First-principles data

Sn2S3Te in P-3m1, -0.5% (0001) biaxial strain
functional: r²SCAN+rVV10+SOC
V/N: 25.6 Å³/atom

Mg5CdPt4Au2 in I4/mmm
functional: PET-OMat-S (machine-learned potential)
V/N: 16.8 Å³/atom

Sr3Au2Mg2P4 in P-3m1
functional: DFT-LDA
V/N: 22.0 Å³/atom

ZnY2O4 in Fd-3m
functional: r²SCAN
V/N: 14.2 Å³/atom

Sc3InAlN5 in R3m
functional: MS1
V/N: 11.2 Å³/atom

YGa3N4 in Pmm2
functional: BEEF-vdW
V/N: 13.4 Å³/atom

RbAg2CuS2 in I4/mmm
functional: MACE-MPA-0 (machine-learned potential)
V/N: 25.1 Å³/atom

Sn2CSi5 in Cmm2
functional: SCAN
V/N: 20.3 Å³/atom